Calculated properties

| compound | symmetry | case | theory | remark | result |
|---|---|---|---|---|---|
| Ba2YCu5S6 | C2/m | -1.5% biaxial strain in the (100) plane | MACE-MPA-0 (machine-learned potential) | - | V/N 20.4 Å3/atom |
| Ge1 Li2 Mo1 O6 | R-3 | - | GGA-PBEsol | without LO-TO splitting | top zone-centre optical mode 858 cm⁻¹ |
| Bi2 O8 Ti1 W1 | C2 | uniaxial [010] strain of -1.2% | PET-OMat-S+D3(BJ) (machine-learned potential) | - | V/N 12.9 Å3/atom |
| O6 Si2 Ti1 | C2 | (100) plane strained biaxially by +0.5% | rigid-ion Morse (force field) | - | E(ε) − E(0) 0.120 meV atom⁻¹; average in-plane stress (tensile positive) 0.274 GPa |
| Ba2 O6 Pb1 Sn1 | P4/mmm | uniaxial [100] strain of +1.5% | GGA-PBEsol | doubtful | DOS near EF (about ±0.2 eV) 0.054 states/eV per atom |
| C1 Ge2 Pb3 | P3m1 | - | PET-OMat-S (machine-learned potential) | - | lowest zone-centre optic mode frequency (negative when imaginary) 23.66 cm⁻¹ |
| Al2 O6 Sr1 Zr1 | P4/mmm | - | GGA-PBEsol | without LO-TO splitting | top zone-centre optical mode 830 cm⁻¹ |
| Fe1 Ir6 Pd1 | P4/mmm | - | MACE-MPA-0 (machine-learned potential) | - | isotropic shear modulus μ (Hill approximation) 166.3 GPa; modulus of elasticity (Hill average) 425.3 GPa; c11 490.9 GPa; c12 239.6 GPa; c13 231.2 GPa; c33 494.1 GPa |
| Ba6Mn5O15 | R3 | - | PBE+U | - | lattice constant a 10.13 Å; cell length c 13.09 Å |
| Mo1 S4 Se4 W3 | P3m1 | uniaxial [1-100] strain of +2.4% | PBE+D3(BJ) | - | hole effective mass mh* harmonically averaged over directions 0.768 m_0; E(ε) − E(0) 6.548 meV atom⁻¹; σ (uniaxial, tension positive) 4.730 GPa |
| tetragonal calcium titanate perovskite | - | uniaxial [110] strain of -1% | r²SCAN | - | E(ε) − E(0) 1.154 meV atom⁻¹; σ (uniaxial, tension positive) -3.032 GPa |
| Lu1 Ni2 Si2 | I4/mmm | - | GGA-PBEsol | - | DOS near EF (about ±0.2 eV) 0.619 states/eV per atom |